Computed values

r²SCAN+rVV10 predicts that HfCl4 adsorbed on a full inhibitor layer of diethyl sulfide (bound by Et2S → C4H9S* + ½ H2; 2.7 per nm²), less one molecule per cell, on Cu(111) (clean surface) (1.48 nm² supercell) has a shortest chlorine–copper distance, from the molecule to the surface of 2.42 Å, a shortest hafnium–copper distance, from the molecule to the surface of 2.80 Å, a Hf height of the precursor above the pristine layer's top heavy atom of -1.2 Å and a q_Bader of the adsorbed molecule of -0.32 e.